| Crystal | System | Method | Remark | Result |
|---|---|---|---|---|
| clean (110) surface of tantalum | surface Ta atom (bonded to 10 Ta, and to F and S of the adsorbate; level with the adsorbate-free surface's top heavy atom; one of 2 alike) beside reacted SF6 (split into FS (on Ta) and 5 × F (on Ta)), coverage 0.81 × 10¹⁴ cm⁻² | r2SCAN on r2SCAN+rVV10 geometries | other products may be lower | Bader charge of Ta (ground state) 0.43 e; Bader charge of Ta (with the core hole, counting its charge) -0.23 e |
| Ta atom occupying an Ir site in amorphous Ir45Ta55 | average over sites | r²SCAN | a learned potential made the glass | Bader charge of Ta 0.85 e; Bader volume of Ta 14.4 Å³; magnetic moment of Ta 0 μB; distance from Ta to its nearest atom 2.58 Å |